DFT results

Task: estimate the r2SCAN result for a Zn atom (bonded to 5 O; 3.90 Å from the defect) at an O vacancy holding one H (charge +1; as H on metal; the missing O was bonded to 1 In, 1 Ga and 2 Zn; nearest metals Zn at 1.9 Å, Zn at 2.0 Å, Ga at 2.4 Å, In at 2.4 Å and Zn at 2.9 Å) in amorphous In-Ga-Zn oxide (In:Ga:Zn = 1:3:6) (remark: not checked against measurements; a learned potential made the glass; without the cell's charged background, about 0.2 eV higher per unit of positive charge; with the core hole its sign may differ).
Answer: initial-state zinc 1s core-electron binding energy minus its mean value in the film without defects 0.35 eV and initial-state chemical shift of the Zn 1s XPS binding energy from the same atom's defect-free value 0.17 eV

Task: estimate the r2SCAN result for a Zn atom (bonded to 4 O; to 5 O without the defect; 3.86 Å from the defect) at an O vacancy holding one H (charge -1; as H on metal; the missing O was bonded to 3 In and 1 Zn; nearest metals In at 2.0 Å, In at 2.1 Å, Zn at 2.4 Å, Zn at 3.2 Å and Zn at 3.2 Å) in a-In–Ga–Zn–O with cation ratio In:Ga:Zn = 2:1:3 (remark: not checked against measurements; a learned potential made the glass; it may ionize in a larger cell; metals trap two of the electrons, and in HSE06 such forms are almost never as stable as charge +1; includes a lasting rearrangement of the glass; without the cell's charged background, about 0.2 eV higher per unit of positive charge; with the core hole its sign may differ).
Answer: initial-state zinc 1s core-electron binding energy minus its mean value in the film without defects -0.18 eV and initial-state chemical shift of the Zn 1s XPS binding energy from the same atom's defect-free value 0.06 eV

Task: estimate the r2SCAN result for a Zn atom (bonded to 4 O; 3.26 Å from the defect) at an O vacancy (charge 0; the missing O was bonded to 4 Zn; nearest metals Zn at 1.6 Å, Zn at 1.7 Å, Zn at 1.7 Å, Zn at 2.0 Å and Zn at 3.1 Å) in amorphous Ga-Zn-O with Ga:Zn = 1:5 (remark: not checked against measurements; a learned potential made the glass; with the core hole its sign may differ).
Answer: initial-state zinc 1s core-electron binding energy minus its mean value in the film without defects 0.31 eV and initial-state chemical shift of the Zn 1s XPS binding energy from the same atom's defect-free value 0.04 eV

Q: What does r2SCAN give for a Zn atom (bonded to 4 O; 3.05 Å from the defect) at interstitial H (charge -1; as H on metal; nearest metals Zn at 1.6 Å, In at 1.9 Å, Zn at 2.7 Å, Zn at 3.0 Å and Zn at 3.1 Å) in amorphous In-Zn-O with In:Zn = 1:3 (remark: not checked against measurements; a learned potential made the glass; usually not the lowest form at this charge; without the cell's charged background, about 0.2 eV higher per unit of positive charge; with the core hole its sign may differ)?
A: The initial-state zinc 1s core-electron binding energy minus its mean value in the film without defects is 0.13 eV and the initial-state chemical shift of the Zn 1s XPS binding energy from the same atom's defect-free value is -0.15 eV.